Simulation summary

Q: What does DD-PBE0 on HSE06 geometries give for S incorporated on the O sublattice in bixbyite In₂O₃ (charge +3, spin 1/2, about C1 symmetry, nucleus: O with 4 In at 2.20 to 2.26 Å, 2.78 Å from the atom with the most spin) (remark: this charge is never the stable one)?
A: The isotropic ¹⁷O hyperfine coupling a is -19.1 MHz, the axial ¹⁷O hyperfine coupling b (A∥ = a + 2b) is -21.4 MHz, the quadrupole coupling eQVzz/h of ¹⁷O is -1.98 MHz and the net spin on the atom (in its Voronoi cell) is 0.129 electrons.